Formula	Symmetry	System	Theory	Result
Sc5In3N8	Pmm2	+0.8% uniaxial strain along [010]	PBE	longest distance from N to its first shell of neighbours 2.376 Å; mean transverse strain -0.225 %
hafnium zirconium titanium nitride HfZr3Ti2N6	Amm2, #38	under biaxial strain of +3% in the (001) plane	r2SCAN	longest distance from N to its first shell of neighbours 2.334 Å; strain normal to the (001) plane -1.333 %
yttrium indium aluminum nitride Y3In2Al3N8	Cm, #8	under biaxial strain of -1.6% in the (001) plane	PBEsol	longest distance from N to its first shell of neighbours 2.431 Å; strain normal to the (001) plane 1.299 %
scandium indium aluminum nitride ScInAl4N6	Cm, #8	under biaxial strain of -1.5% in the (001) plane	PBE	longest distance from N to its first shell of neighbours 2.205 Å; strain normal to the (001) plane 1.133 %